Calculated properties

Q: What does r2SCAN+rVV10 give for InSn2Sb [No. 122]?
A: The density is 5.59 g/cm³, the energy above competing phases is 114 meV/atom, the cohesive energy is 3.08 eV/atom and the states at Fermi level is 0.01 per eV per atom.